According to HSE06 hybrid DFT, K3AuC4N4 in R3c (remark: doubtful: the cell isn't fully relaxed) has a volume of 21.1 Å³/atom.

At the r2SCAN+rVV10 level, lanthanum copper gallium antimonide (La₂CuGaSb) in P4/mmm shows a volume of 27.6 Å³/atom.

At the GGA-PBEsol level, TiTaCN in Pmn2₁ shows a volume of 10.2 Å³/atom.

At the GGA-PBEsol level, Na₂ClBr in P4/mmm shows a volume of 24.0 Å³/atom.